DFT results

* Tl2Cu2ZrTe4 in C222: r2SCAN+rVV10 incompressibility 33 GPa
* GdSi2 in P6/mmm: DFT (r2SCAN) incompressibility 89 GPa
* CuTlAs in P4/nmm: r2SCAN+rVV10 incompressibility 41 GPa
* Y24Al7MoO48 in P1: DFT (r2SCAN) incompressibility 150 GPa
* Heusler Ni2TaGa: r2SCAN+rVV10 incompressibility 221 GPa
* Cu2AlSe3 in Cc: DFT (r2SCAN) incompressibility 72 GPa
* Mn3WO6 in R-3: DFT (r2SCAN) incompressibility 137 GPa
* sodium aluminum tungstate in C2/c: r2SCAN+U incompressibility 43 GPa